[HISS] monoclinic zirconia, lead atom occupying a zirconium lattice site, net magnetization 0 μB (q = 0), 1 μB (q = -1) (remark: one charge is never the lowest (negative U); this method missed its lab check): transition level above valence band (0/-1) = 3.89 eV, transition level below conduction band (0/-1) = 2.24 eV
[DFT-HSE06] 3C-SiC in F-43m, B on Si's site next to a vacancy of Si, 3C polytype, charge -1, spin 1, about Cs symmetry, nucleus: C with 3 Si at 1.84 Å, with the most spin (remark: the ground state is unsure; may be spin-contaminated): isotropic ¹³C hyperfine coupling a = 56.7 MHz, axial ¹³C hyperfine coupling b (A∥ = a + 2b) = 29.6 MHz, net spin on the atom (in its Voronoi cell) = 0.694 electrons, net s spin on the atom (in its PAW sphere) = 0.027 electrons, net p spin on the atom (in its PAW sphere) = 0.338 electrons
[LAK on r2SCAN geometries] Ge-doped AlAs (F-43m, 3.4×10²⁰ cm⁻³, 1.56% of Al sites substituted), periodic dopants in charge state q = 0, undoped lattice parameters from r2SCAN, w/o SOC (remark: not checked against measurements): computed mean energy of the majority-spin Ge s level in the gap (above the valence band edge) = 1.85 eV, computed bottom of the majority-spin Ge s level in the gap (above the valence band edge) = 1.58 eV, computed top of the majority-spin Ge s level in the gap (above the valence band edge) = 1.92 eV, filling of the majority-spin Ge s level in the gap = 98 %, share on Ge of the majority-spin Ge s level in the gap = 30 %
[PBEsol on r2SCAN geometries] Ge at an Zr site in a-Ru50Zr50, averaged over sites (remark: not checked against measurements; a learned potential made the glass; only 1 site gave a value): substitution energy (against bulk Ge and bulk Zr) = 0.62 eV
[a mean-field microkinetic model on RPBE//rev-vdW-DF2 (worse than guessing on published processes)] thermal ALD of Co films on the (0001) surface of Co with CpCo(CO)2 as precursor and O2 as coreactant, doses: 10 Pa for 2 s then 100 Pa for 10 s, with 5 s purges (remark: this model missed its lab check; the growth of metal is probably false, as such processes give oxides; the model has no sink for the precursor's carbon, so any that stays limits growth): lowest temperature of the ALD window (scanned from 50 to 400 °C) = 350 °C
[rev-vdW-DF2] isolated vanadium adatom on Ru(0001) at full hydrogen coverage of the fcc hollows (remark: the same calculation in r2SCAN+rVV10 missed its lab check on barriers): hopping diffusion barrier in the easiest direction = 0.784 eV
[transition-state theory on PBE0-D3(BJ) on r2SCAN+rVV10 geometries] amorphous TiSi2O6, one HCl molecule (remark: not checked against measurements; a learned potential made the glass; may hold only below about 10^5 Pa; for the intact gas, which may also react with the glass; uncertain by an order of magnitude or more; a real film may be far more permeable; in some cells counted from a lower form of the glass): log10 of the permeability in mol/(m s Pa) (dilute gas, 25 °C, median over 5 cells) = -41.3
[HSE06-D3(BJ)//r2SCAN+rVV10] hydroxylated In2O3 (bixbyite) (111), 3.4 bridging OH/nm^2, reaction OH* + AcOH → OAc* + H2O (surface group's replacement), in-plane supercell area 1.78 nm² (remark: not checked against measurements; no saddle was found; the barrier from the intact adsorbed state is unknown; the product isn't quite the equation's): overall barrier (largest rise from any state to a later one, desorption included) = 0.69 eV